Simulation summary

At the r²SCAN+U+rVV10 level, CsFeBr4 [Pnma] (remark: has imaginary modes; without LO-TO splitting) shows a highest zone-center phonon of 314 cm⁻¹.

According to r²SCAN+rVV10, Ag(NO3)2 [P21/c] (remark: without LO-TO splitting) has a highest zone-center phonon of 1503 cm⁻¹.

At the r²SCAN+U level, TiVMoO6 [P42nm] (remark: has imaginary modes; without LO-TO splitting) shows a highest zone-center phonon of 790 cm⁻¹.

At the r²SCAN level, C15 Co₂Ti [Fd-3m, no. 227] (remark: without LO-TO splitting) shows a highest zone-center phonon of 372 cm⁻¹.

According to r²SCAN+rVV10, SnB2O3F2 [P31m] (remark: without LO-TO splitting) has a highest zone-center phonon of 1021 cm⁻¹.

According to r²SCAN, Ag2AsOF5 [Imm2] (remark: has imaginary modes; without LO-TO splitting) has a highest zone-center phonon of 812 cm⁻¹.

At the r²SCAN+U level, AgCr3O8 [C2/m] (remark: without LO-TO splitting) shows a highest zone-center phonon of 985 cm⁻¹.

At the r²SCAN level, trigonal K₃Nb₃O₁₂B₂ [P31m, no. 157] (remark: without LO-TO splitting) shows a highest zone-center phonon of 1325 cm⁻¹.

According to r²SCAN+rVV10, orthorhombic C₅H₉N₂O₈Tb [C222₁, no. 20] (remark: without LO-TO splitting) has a highest zone-center phonon of 3465 cm⁻¹.

At the r²SCAN+rVV10 level, monoclinic CrGeS₃ [P2₁/m, no. 11] (remark: without LO-TO splitting) shows a highest zone-center phonon of 351 cm⁻¹.

According to r²SCAN+rVV10, Mo3Te2Se4 [P-6m2] (remark: without LO-TO splitting) has a highest zone-center phonon of 347 cm⁻¹.

According to r²SCAN, CaGeSeO6 [P312] (remark: without LO-TO splitting) has a highest zone-center phonon of 740 cm⁻¹.

According to r²SCAN, orthorhombic Ho₂PbS₄ [Pnma, no. 62] (remark: without LO-TO splitting) has a highest zone-center phonon of 336 cm⁻¹.

According to r²SCAN+rVV10, monoclinic C₅H₅ClCuN₂O₃ [C2/c, no. 15] (remark: without LO-TO splitting) has a highest zone-center phonon of 3537 cm⁻¹.

At the r²SCAN level, orthorhombic niobium oxytrifluoride (NbOF₃) [P2₁2₁2₁, no. 19] (remark: without LO-TO splitting) shows a highest zone-center phonon of 985 cm⁻¹.

According to r²SCAN+U, CdCrF6 [R-3] (remark: without LO-TO splitting) has a highest zone-center phonon of 630 cm⁻¹.